| compound | space group | case | theory | remark | result |
|---|---|---|---|---|---|
| vacancy-ordered double perovskite PtCs₂Cl₆ | - | -0.8% uniaxial strain along [110] | vdW-DF3-opt1 | doubtful | hole conductivity effective mass (directional harmonic mean) 3.097 m_0 |
| Al₆PAs₂Sb₃ | No. 8 | - | DFT (r2SCAN) | - | hole conductivity effective mass (directional harmonic mean) 0.254 m_0 |
| CH3SiNO | Pnma | - | r2SCAN+rVV10 | - | hole conductivity effective mass (directional harmonic mean) 2.510 m_0 |
| Ta₂Mg₂O₇ | No. 227 | - | DFT (PBEsol) | doubtful | hole conductivity effective mass (directional harmonic mean) 1.340 m_0 |
| Ga₂Si₂S₇ | No. 12 | - | DFT (PBEsol) | - | hole conductivity effective mass (directional harmonic mean) 1.437 m_0; Voigt–Reuss–Hill shear modulus 14.56 GPa; E_VRH 40.05 GPa; isotropic Poisson ratio (VRH) 0.375; polycrystalline longitudinal sound velocity 4.945 km s⁻¹ |
| SnBr₂ | No. 62 | -3% uniaxial strain along [001] | r2SCAN+rVV10 | doubtful | hole conductivity effective mass (directional harmonic mean) 0.799 m_0 |
| AlScHgSe₂Te₂ | No. 5 | on the lattice of HgAlGaSe2Te2 | DFT (r2SCAN) | - | hole conductivity effective mass (directional harmonic mean) 1.347 m_0 |
| SiCl₄ | No. 217 | - | PBEsol+D3(BJ) | - | hole conductivity effective mass (directional harmonic mean) 1.941 m_0 |
| C₃H₁₂AlN | No. 160 | at 3 GPa | SCAN+rVV10 | doubtful | hole conductivity effective mass (directional harmonic mean) 2.225 m_0 |
| TaLu₂YO₇ | No. 63 | on the lattice of LaLu2TaO7 | DFT (r2SCAN) | - | hole conductivity effective mass (directional harmonic mean) 1.564 m_0 |
| HfSiO₄ | No. 65 | on the lattice of TiSiO4 | DFT (PBEsol) | - | hole conductivity effective mass (directional harmonic mean) 1.585 m_0 |
| NbGaO₄ | No. 12 | - | DFT (r2SCAN) | doubtful | hole conductivity effective mass (directional harmonic mean) 2.320 m_0 |